First-principles data

When GaSc₂N₃ (P3̄m1, no. 164) is calculated with HSE06, the theoretical Eg is 1.92 eV.